{"compound": "gas-phase oxidative addition Ir(EtCp) + CH3OH → IrH(CH3O)(EtCp)", "method": "ωB97X-D3(BJ)", "Hirshfeld charge on the Ir in the first reactant [e]": 0.04, "O-H distance (reacting bond in the second reactant) [Å]": 0.96, "O-H Mayer bond order (reacting bond in the second reactant)": 0.98, "Hirshfeld charge on the O in the second reactant [e]": -0.26}
{"compound": "Ir(acac)(CO) + SiH2Cl2 → Ir(SiH2Cl)(acac)Cl(CO) (gas-phase oxidative addition)", "system": "acac: acetylacetonate", "method": "ωB97X-D3(BJ)", "Hirshfeld charge on the Ir in the first reactant [e]": 0.11, "Si-Cl distance (reacting bond in the second reactant) [Å]": 2.04, "Si-Cl Mayer bond order (reacting bond in the second reactant)": 1.18, "Hirshfeld charge on the Si in the second reactant [e]": 0.35}
{"compound": "gas-phase oxidative addition (OA) step [Ir(acac)(CO)2] + Si2H6 → [Ir(SiH3)2(acac)(CO)2]", "system": "acac: acetylacetonate", "method": "ωB97X-D3(BJ)", "Hirshfeld charge on the Ir in the first reactant [e]": 0.09, "Si-Si distance (reacting bond in the second reactant) [Å]": 2.33, "Si-Si Mayer bond order (reacting bond in the second reactant)": 0.95, "Hirshfeld charge on the Si at the reaction site in the second reactant [e]": 0.2}
{"compound": "gas-phase oxidative addition Ir(MeCp) + NH3 → IrH(MeCp)(NH2)", "method": "ωB97X-D3(BJ)", "Hirshfeld charge on the Ir in the first reactant [e]": 0.03, "N-H distance (reacting bond in the second reactant) [Å]": 1.01, "N-H Mayer bond order (reacting bond in the second reactant)": 1.00, "Hirshfeld charge on the N in the second reactant [e]": -0.33}
{"compound": "gas-phase oxidative addition Ir(MeCp) + CH3OH → IrH(CH3O)(MeCp)", "method": "ωB97X-D3(BJ)", "Hirshfeld charge on the Ir in the first reactant [e]": 0.03, "O-H distance (reacting bond in the second reactant) [Å]": 0.96, "O-H Mayer bond order (reacting bond in the second reactant)": 0.98, "Hirshfeld charge on the O in the second reactant [e]": -0.26}